With hybrid DFT (HSE06), we obtain for sodium bisulfide (NaSH) in No. 11 a calculated minimum direct band gap of 4.42 eV and a calculated energy gap including spin-orbit interaction of 4.40 eV.

With DFT (r2SCAN), we obtain for Mg4Ag3Zn in No. 166 a closest Mg–Ag contact distance of 2.85 Å and a closest Mg–Zn contact distance of 2.85 Å.